URe₂ (P6₃/mmc), +2% [0001] uniaxial strain by DFT (PBEsol) => density of states within about 0.4 eV of the Fermi level 1.737 states/eV per atom, uniaxial stress, positive in tension 3.591 GPa
Hf₅Ga₃ (P6₃/mcm) by r2SCAN meta-GGA => density of states within about 0.4 eV of the Fermi level 0.633 states/eV per atom
NbCrMo₂C₂N₂ (P3̄m1), +3% [112̄0] uniaxial strain by r2SCAN meta-GGA => density of states within about 0.4 eV of the Fermi level 0.405 states/eV per atom, energy relative to the unstrained cell 12.87 meV/atom, uniaxial stress, positive in tension 13.69 GPa
In₂B₄PSb₅ (P3m1), +1.5% biaxial strain parallel to (0001) by DFT-LDA => density of states within about 0.4 eV of the Fermi level 0.346 states/eV per atom
In8Ge3 (C2/m) by r2SCAN meta-GGA (remark: doubtful) => density of states within about 0.4 eV of the Fermi level 0.416 states/eV per atom
HfTiAg₁₀ (I4/mmm), +1% [001] uniaxial strain by BEEF-vdW => density of states within about 0.4 eV of the Fermi level 0.582 states/eV per atom
Nb₂AsP (Cm) by AM05 => density of states within about 0.4 eV of the Fermi level 0.289 states/eV per atom
LaCu₄Sn₂ (I4/mcm), constrained to the SrCu₄Sn₂ lattice by r2SCAN meta-GGA => density of states within about 0.4 eV of the Fermi level 0.281 states/eV per atom
NiPt₃Si₈ (Pm3̄m), +2.4% biaxial strain parallel to (110) by HSE03 => density of states within about 0.4 eV of the Fermi level 0.265 states/eV per atom
La₃NbSb₅ (P6₃/mcm) by EV93 (remark: doubtful) => density of states within about 0.4 eV of the Fermi level 0.609 states/eV per atom
Ti₃Nb₂V₂N₇ (R3m) by r2SCAN meta-GGA => density of states within about 0.4 eV of the Fermi level 0.574 states/eV per atom
Zr3RuZn2 (I4/mmm), I4/mmm order with 56% unlike pairs by DFT (PBEsol) => density of states within about 0.4 eV of the Fermi level 0.540 states/eV per atom, energy relative to the P4/mmm order 28.69 meV/atom
InV₄Cu₃O₁₂ (Im3̄) by r2SCAN meta-GGA => density of states within about 0.4 eV of the Fermi level 0.333 states/eV per atom, spin polarisation near the Fermi level 98.21 %, shear modulus (Hill average) 95.29 GPa, Young's modulus (Hill average) 252.4 GPa, elastic constant C11 386.5 GPa, elastic constant C12 165.9 GPa
C₂H₃HgClN (P2₁/m) by PBEsol+D3 => density of states within about 0.4 eV of the Fermi level 0.086 states/eV per atom
FeRuGa (Cm) by DFT (PBEsol) (remark: not the ground state) => density of states within about 0.4 eV of the Fermi level 0.871 states/eV per atom, spin polarisation near the Fermi level 2.11 %, largest spin moment on one atom 2.299 μB, energy relative to the Amm2 order -20.02 meV/atom
MnCr₆Al₅ (Cmmm) by DFT (PBEsol) (remark: doubtful) => density of states within about 0.4 eV of the Fermi level 0.749 states/eV per atom, spin polarisation near the Fermi level -33.98 %, largest spin moment on one atom 2.302 μB
TiSnNbS6 (P-31c) by r2SCAN+rVV10 => density of states within about 0.4 eV of the Fermi level 0.252 states/eV per atom
Bi₂SbS₄ (Imma), +2% [100] uniaxial strain by DFT (PBEsol) => density of states within about 0.4 eV of the Fermi level 0.342 states/eV per atom, energy relative to the unstrained cell 0.442 meV/atom, uniaxial stress, positive in tension 0.144 GPa
Mg₂Al (Pnma) by revTPSS => density of states within about 0.4 eV of the Fermi level 0.391 states/eV per atom, energy relative to the C2/c structure 12.65 meV/atom
1T-vanadium ditelluride (P3̄m1), magnetic ordering: ferromagnetic by DFT-LDA => density of states within about 0.4 eV of the Fermi level 0.762 states/eV per atom, largest spin moment on one atom 0.000 μB
Ta₂Sn₃S₁₀ (P3̄m1) by DFT-LDA => density of states within about 0.4 eV of the Fermi level 0.259 states/eV per atom
Hf₂Mn₄Al₃ (P3̄m1), treated as non-magnetic by r2SCAN meta-GGA => density of states within about 0.4 eV of the Fermi level 1.278 states/eV per atom, energy relative to the ferromagnetic start 256.5 meV per Mn atom
Mg₆MnAs₂ (P6̄2m), 50% unlike-species pairs, P6̄2m ordering by DFT (PBEsol) => density of states within about 0.4 eV of the Fermi level 0.601 states/eV per atom, spin polarisation near the Fermi level -54.18 %, largest spin moment on one atom 3.400 μB
tritungsten carbide (Pnma) by HISS => density of states within about 0.4 eV of the Fermi level 0.253 states/eV per atom
Sc₅Co₄Sb (P4/mmm), spins antiparallel between neighbouring (110) planes by MS-PBEl => density of states within about 0.4 eV of the Fermi level 0.545 states/eV per atom, largest spin moment on one atom 0.714 μB
Sc₂In₄Te₃S₅ (Pm), applied [100]–[010] shear of +2.25% by r2SCAN+D3(BJ) => density of states within about 0.4 eV of the Fermi level 0.309 states/eV per atom, energy relative to the unstrained cell 0.894 meV/atom, shear stress 0.459 GPa
Co₂Ni₃Si₁₀ (Immm), -1.2% biaxial strain parallel to (001) by DFT-LDA => density of states within about 0.4 eV of the Fermi level 0.172 states/eV per atom
Ag₂SnGeSi₂P₆ (P1), 71% unlike-species pairs, P1 ordering by DFT-LDA => density of states within about 0.4 eV of the Fermi level 0.141 states/eV per atom
Co₆NiTa₂Sn₂ (P3m1) by BEEF-vdW => density of states within about 0.4 eV of the Fermi level 1.185 states/eV per atom
ZrNi8 (I4/mmm), spins ferromagnetic by DFT (PBEsol) => density of states within about 0.4 eV of the Fermi level 1.417 states/eV per atom, spin polarisation near the Fermi level -25.84 %, largest spin moment on one atom 0.280 μB
SnGe3Si10 (R3m), -1% biaxial strain in the (0001) plane by DFT (PBEsol) => density of states within about 0.4 eV of the Fermi level 0.108 states/eV per atom, energy relative to the unstrained cell 2.451 meV/atom, mean in-plane stress, positive in tension -1.753 GPa
MoMnAs (P-43m), -0.75% uniaxial strain along [110] by r2SCAN+SOC => density of states within about 0.4 eV of the Fermi level 0.397 states/eV per atom